{"compound": "La₄Ag₃Cu", "space_group": "P4/mmm, no. 123", "method": "PBEsol", "volume [Å³ per atom]": 25.5}
{"compound": "Co₃Ga₂Al", "space_group": "P4/mmm, no. 123", "method": "PBEsol", "volume [Å³ per atom]": 11.4}